Formula; Symmetry; Method; Result
monoclinic BaLaO2I; No. 11; r2SCAN+rVV10 shifted to the HSE06 gap; "refractive index at long wavelengths 1.93; electronic permittivity 3.74; refractive index at 589 nm 1.98; birefringence at long wavelengths 0.060; birefringence at 589 nm 0.065; Abbe number 30"
Fe2SbTe3; Pm; r2SCAN; states at the Fermi level 0.10 per eV per atom
trigonal BaBiNbO6; No. 163; r2SCAN; "elastic constant (C11) 177 GPa; elastic constant (C12) 102 GPa; elastic constant (C13) 45.8 GPa; elastic constant (C33) 80.9 GPa; elastic constant (C44) 28.9 GPa; elastic constant (C15) 14.7 GPa"
Fe7Pt6; R-3m; r2SCAN; "log moment slope with log volume 0.43; hydrostatic bulk modulus 210 GPa"
rhombohedral MnZr3Se6; No. 148; r2SCAN; bulk modulus 52 GPa
Ag6PaCl12; R-3; r2SCAN+rVV10; formation energy -1.11 eV/atom
orthorhombic Nb2CoB2; No. 65; r2SCAN; states at the Fermi level 0.31 per eV per atom
tetragonal Zr2Pt2GaSb; No. 122; r2SCAN; "elastic constant (C11) 218 GPa; elastic constant (C12) 112 GPa; elastic constant (C13) 110 GPa; elastic constant (C33) 215 GPa; elastic constant (C44) 74.4 GPa; elastic constant (C66) 74.4 GPa"
trigonal NaCoGaF6; No. 163; r2SCAN+U; magnetisation 0.31 T
Au2HfIn; Fm-3m; r2SCAN; "interband ε2 (0.5 eV) 13; interband ε2 (0.75 eV) 12; interband ε2 (1 eV) 18; interband ε2 (1.25 eV) 22; interband ε2 (1.5 eV) 41; interband ε2 (2 eV) 23"
orthorhombic CuMgPtO4; No. 74; r2SCAN+U; "largest spin moment within a sphere 0.69 μB; best other order less best altermagnet -11 meV per magnetic atom"
triclinic Y6IrBr10; No. 2; r2SCAN+rVV10; magnetisation 0.022 T
orthorhombic BiSc2TeO8; No. 65; r2SCAN; volume 12.6 Å³/atom
K2Na2IrO4; P21/c; r2SCAN shifted to the HSE06 gap; "refractive index at 589 nm (at 9° from c) 1.91; refractive index at 589 nm (along b) 2.03; refractive index at 589 nm (nearly perpendicular to the bc plane) 2.12"
orthorhombic KCuBr2; No. 63; r2SCAN + SOC; r2SCAN gap with the coupling 1.89 eV
tetragonal Mn2CuAl3; No. 123; r2SCAN; volume 13.5 Å³/atom